Calculated properties

## amorphous SiO2 with 4.1 OH per nm², etch step (*O)Si(OH)3 + H2O(g) → *OH + Si(OH)4(g) (H2O breaking the last Si-O back bond, with a neighbouring group of the surface as the proton's relay; once the site has reacted with 1 H2O), at a site where one Si atom starts bonded to O at 1.61, O at 1.62, O at 1.63, O at 1.64 Å, 1.45 nm² cell
transition-state theory on ωB97M-V//r2SCAN+rVV10 with a CCSD(T) cluster correction results
remark: r2SCAN+rVV10 missed its lab check on barriers; one patch of a glass that a learned potential made; one site of one small amorphous model; the products lie above the transition state; the surface is metastable, as it has a lower form
log10 r (r in s⁻¹ per free site) from the gas phase at 1 Torr, 25 °C: -12.8
log10 r (r in s⁻¹ per free site) from the gas phase at 1 Torr, 250 °C: -6.8
log10 r (r in s⁻¹ per free site) from the gas phase at 1 Torr, 600 °C: -3.6
log10 of the rate constant (s⁻¹) from the adsorbed state at 25 °C: -10.7
log10 of the rate constant (s⁻¹) from the adsorbed state at 250 °C: -1.1
log10 of the rate constant (s⁻¹) from the adsorbed state at 600 °C: 3.9

## CH2CHC_ads on nickel (111)
rev-vdW-DF2 results
closest C(ads)–Ni(surf) contact: 1.84 Å
maximum C-C bond length within the adsorbate: 1.47 Å
C–H bond distance in the adsorbate: 1.10 Å

## rock-salt TiC [Fm-3m], Ru on Ti's site
GGA-PBEsol results
remark: not checked against measurements
trace of the relaxation volume tensor: -1.3 Å^3
slope of the defect formation energy versus biaxial strain in the (001) plane (tensile positive): 34 meV/%
strain coefficient of the formation energy for uniaxial stress along [100], tension positive: 14 meV/%

## BPSG (Si28B6P4O75 model, Si:B:P = 14:3:2), reaction B-O + HCl → B-Cl + H-O of one molecule with one B-O bond, at one 1.37 Å bond picked for a low transition state, with the attacked B bonded to 3 O, and the leaving O to 1 B and 1 Si at an angle of 127° to the bond
r2SCAN on r2SCAN+rVV10 geometries results
remark: the same calculation in r2SCAN+rVV10 missed its lab check on reaction energies; the glass is a bond-switching model; the attacked bond doesn't fully break
ΔEr with respect to the isolated gas molecule and the empty glass host (exothermic if < 0): 0.33 eV

## amorphous InGaZnO4, O atom (neighbours Ga at 1.88 Å (which has 5 O), Zn at 1.96 Å (3 O), In at 2.07 Å (4 O); 2.64 Å from the defect) at an O vacancy (charge +1; the missing O was bonded to 1 In, 1 Ga and 1 Zn; nearest metals Ga at 1.7 Å, Zn at 2.1 Å, In at 2.2 Å, Zn at 2.8 Å and Zn at 3.0 Å)
HSE06 on r2SCAN geometries results
remark: a learned potential made the glass; this form is never the stable one in HSE06
s-projected atomic spin population (PAW sphere): 0.002 electrons
α minus β p-electron population in the atom's PAW sphere: 0.051 electrons

## wurtzite AlN [P63mc], B on N's site, charge -2
r²SCAN results
distance between B and its 3 nearest Al neighbours: 1.93 Å
longitudinal force constant ΦL(B–Al) for the 3 Al atoms nearest to B: 14.7 eV/Å²
interatomic distance r(B–Al) to the 4th closest Al atom: 1.99 Å
spring constant along the line from boron to the 4th closest aluminum atom: 10.8 eV/Å²
interatomic distance r(B–Al) to the 5th closest Al atom: 2.47 Å
spring constant along the line from boron to the 5th closest aluminum atom: -1.8 eV/Å²

## free-standing rutile (P42/mnm) TiO2(110) slab with 4 cation layers, 2×1 cell, with 1 H2O taken up on each face per 38 Å² cell
r2SCAN+rVV10 results
remark: this method missed its lab check
surface energy (mean of both faces, relative to the crystal and free H2O at 0 K): 0.4 J/m²
ΔE per adsorbed H2O with respect to the clean film (negative when adsorption is favored): -1.009 eV

## the aqueous oxidation of the Ge-Ge bond of GeHF2-GeH3 (a cluster model of germanium) by peracetic acid, 3 further explicit waters, etchant at 1 mol/L, multistep oxidation
r2SCAN-D4/SMD//B3LYP-D4 results
remark: this method missed its lab check; the change with temperature is unreliable; ωB97M-V's barriers for Ge and SiGe are far above those from measured etch rates
log10 of the per-bond transition state theory rate in s⁻¹ at 80 °C in 1 M etchant: 3.3